Within WC, a (100)-oriented surface of orthorhombic CrTa5 (Cmmm) (d_slab = 9.2 Å) (remark: doubtful: it includes the strain energy of another functional's geometry) is found to have a specific surface energy of 2.69 J/m². Within DFT-PBEsol, SnF3 (Fm-3m) (remark: doubtful) is found to have a direction-averaged hole mass mh (harmonic mean) of 1.125 m_e. A neutral mercury interstitial (Hg_i) in rhombohedral RhHgF6 (R-3) (32-atom supercell, referenced to the pure elements) was studied in DFT-PBEsol, where its formation energy equals -0.32 eV. An isolated sheet of rhombohedral Hf2PSe2 (R-3m) (layer count 1) was studied in optB86b-vdW, where its D(E) averaged from about 0.2 eV below to about 0.2 eV above EF equals 0.313 states/eV per atom. trigonal Nb4Sr2Ba3O15 (P3m1) was studied in DFT-PBEsol, where its volume per atom equals 13.7 A^3/atom. A neutral zinc vacancy defect (Vac_Zn) (site 2 of 2) in hexagonal Zn2MgS3 (P63mc) (36-atom supercell, referenced to the pure elements) was studied in DFT-PBEsol (remark: doubtful), where its formation energy equals 4.42 eV. Within MACE-MPA-0 (machine-learned potential), neutral antisite lanthanum on the rhodium sublattice (La_Rh) in tetragonal RhLa4 (I41/amd) (30-atom host supercell, Rh-rich regime) is found to have a formation energy of 3.98 eV. A (10-11)-oriented surface of ilmenite-type SnZnO3 (R-3) (d_slab = 13.1 Å) was studied in DFT-HSE06, where its ionisation energy equals 7.89 eV.